Simulation summary

When tetragonal ordered Mg0.5Zn0.5S in P-4m2 is calculated with DFT-PBEsol, the density ρ is 3.064 g/cm^3, the average nearest-neighbour interatomic distance is 2.361 angstrom, the lattice parameter a is 3.882 angstrom, the c lattice constant is 5.532 angstrom and the average distance from the Zn site to its 4 nearest neighbors is 2.339 angstrom.
When monoclinic SnSSe in Cc is calculated with DFT-r2SCAN, the density ρ is 4.140 g/cm^3 and the average nearest-neighbour interatomic distance is 2.457 angstrom.